With DFT-r2SCAN, we obtain for Zr2IrCo (space group Cmcm) a bulk modulus B of 174 GPa.

With DFT-r2SCAN, we obtain for a (110)-oriented surface of VPd₂Ag intermetallic (space group P4/mmm) (film 3.9 angstroms in thickness) a near-Fermi-level density of states (DOS, window half-width ≈ 0.2 eV) of 0.734 states/eV per atom, a spin polarisation in the vicinity of the Fermi level of 42.55 % and a maximum spin magnetic moment on a single atom of 2.107 Bohr magnetons.

With DFT-r2SCAN, we obtain for a (001)-cut slab of MgLa₃Al intermetallic (~11 Å slab cut parallel to the {110} planes of the tetragonal parent structure) a work function φ of 3.2 eV.

Calculations on a (100)-oriented surface of Nb₂MoGa₂ intermetallic (space group P4/mbm) (film 13.5 angstroms in thickness) with DFT-HSE06 (remark: doubtful: it includes the strain energy of another functional's geometry) yield a specific surface energy of 2.7 J m⁻².

With DFT-r2SCAN, we obtain for a (001)-oriented surface of MgRh₄Se₈ (magnesium rhodium selenide) (space group F4̄3m) (film 5.2 angstroms in thickness) a near-Fermi-level density of states (DOS, window half-width ≈ 0.2 eV) of 0.741 states/eV per atom.

With DFT-r2SCAN, we obtain for the (100) lanthanum vanadium trioxide surface (space group Pnma) (film 11.0 angstroms in thickness) (remark: not the ground state) a magnetic moment per atom of 0.4 μ_B/atom.

Calculations on ordered Cs₀.₅Rb₀.₅Au (space group Amm2) with DFT-r2SCAN yield an atomic volume of 38 A^3/atom.

Calculations on the (010) AISe surface (space group Pna2₁) (film 4.3 angstroms in thickness) with DFT-HSE06 yield a valence band maximum below the vacuum level of 6.2 eV.

Calculations on Cd₆SSe₄Te (space group C2) with DFT-PBEsol yield a bulk modulus B of 51 GPa.

Calculations on Ge substituting for Si in CaMnRuSi2 (space group I-4m2) (1 in 10) with DFT-PBEsol yield a near-Fermi-level density of states (DOS, window half-width ≈ 0.4 eV) of 0.521 states/eV per atom, a spin polarisation in the vicinity of the Fermi level of -7.56 %, a net spin magnetization integrated over the cell of 11.73 Bohr magnetons and a maximum spin magnetic moment on a single atom of 2.464 Bohr magnetons.

Calculations on Al substituting for Sn in SnZrNb2S8 (space group P3m1) (1 in 4) with HSE06+D3(BJ) (remark: doubtful: it includes the strain energy of another functional's geometry) yield a substitutional energy of -1.1 eV.

With DFT (LDA), we obtain for the (100) AgZn₂BO₄ surface (space group I4̄2m) (film 7.1 angstroms in thickness) (remark: doubtful: it includes the strain energy of another functional's geometry) a specific surface energy of 1.8 J m⁻².